YPtGa3 [I-4m2] by r2SCAN (remark: doubtful: it includes the strain energy of another functional's geometry) → E_f -0.78 eV per atom